Simulation summary

When chalcopyrite CuGaS2 [I-42d] is calculated with r2SCAN meta-GGA, the density is 4.41 g/cm^3, the ΔE vs. competing phases is -68 meV per atom and the cohesive energy is 3.87 eV per atom. Experiment gives it a density of 4.35 g/cm³ (gallite, calculated from X-ray cell).
We ran r2SCAN+rVV10 on Rb3CuO2F2 [Cmcm] and found that its density is 4.15 g/cm^3, its ΔE vs. competing phases is 28 meV per atom and its cohesive energy is 3.75 eV per atom.
We ran r2SCAN meta-GGA on Al2Sn3F12 [R3c] and found that its density is 4.12 g/cm^3, its ΔE vs. competing phases is 126 meV per atom and its cohesive energy is 4.59 eV per atom.
When Ti2SiC3 [R3m] is calculated with r2SCAN meta-GGA, the density is 4.28 g/cm^3, the ΔE vs. competing phases is 209 meV per atom, the cohesive energy is 6.69 eV per atom and the electronic DOS g(EF) is 0.29 per eV per atom.
When alpha-lanthanum metaborate is calculated with r2SCAN meta-GGA, the density is 4.20 g/cm^3, the ΔE vs. competing phases is 7 meV per atom and the cohesive energy is 6.93 eV per atom. Experimentally, it has a density of 4.2 g/cm³ (single crystal, X-ray density, X-ray diffraction).
When Mo1 N1 O4 P1 [P4/n] is calculated with r2SCAN+rVV10, the density is 4.08 g/cm^3, the ΔE vs. competing phases is 47 meV per atom and the cohesive energy is 5.54 eV per atom.
We ran r2SCAN+U+rVV10 on the manganese zirconium chloride MnZr2Cl6 [P-3m1] and found that its density is 3.83 g/cm^3 and its ΔE vs. competing phases is 23 meV per atom.
We ran revTPSS on intermetallic CuBe [Pm-3m] and found that its density is 6.37 g/cm^3 and its electronic DOS g(EF) is 0.24 per eV per atom.
We ran r2SCAN meta-GGA on ZnSiCO [R3m] and found that its density is 4.66 g/cm^3, its ΔE vs. competing phases is 166 meV per atom and its cohesive energy is 5.19 eV per atom.
When K2 O13 Se1 V4 [P1] is calculated with r2SCAN meta-GGA, the density is 2.84 g/cm^3, the ΔE vs. competing phases is 33 meV per atom and the cohesive energy is 5.23 eV per atom.
We ran r2SCAN meta-GGA on MgCu2Sn [P63/mmc] and found that its density is 6.89 g/cm^3, its ΔE vs. competing phases is 99 meV per atom, its cohesive energy is 3.24 eV per atom and its electronic DOS g(EF) is 0.20 per eV per atom.
When Ca1 Cs1 O8 Re1 W1 [P3m1] is calculated with r2SCAN meta-GGA, the density is 4.29 g/cm^3, the ΔE vs. competing phases is 64 meV per atom and the cohesive energy is 5.82 eV per atom.